DFT results

Crystal; System; Functional; Remark; Length of the shortest nitrogen–hydrogen bond [Å]; N-H bond length (max) [Å]; d(N–Hf) [Å]; d(H···O) of the donated H-bond [Å]
HfO2(001) (monoclinic, aminated, 3.8 bridging NH2 + 3.8 bridging OH per nm²); "surface N atom (bonded to 3 H and Hf; donating an H bond to O; 0.9 Å above the adsorbate-free surface's top heavy atom) beside reacted HCOOH (split into CHO2 (on Hf) and H (on N)), θ = 0.95 nm⁻²"; r2SCAN+rVV10; "the surface is metastable, as it has a lower form; other products may be lower"; 1.01; 1.02; 2.41; 2.25